When the post-reaction complex for the gas-phase ligand metathesis In(CH3)3 + SnCl4 → In(CH3)2Cl + Sn(CH3)Cl3 (singlet state) is calculated with ωB97X-D3(BJ), the distance between the Sn and C atoms that become bonded in the reaction is 2.10 Å and the tin-carbon bond order from Mayer analysis for the bond that the reaction forms is 1.09.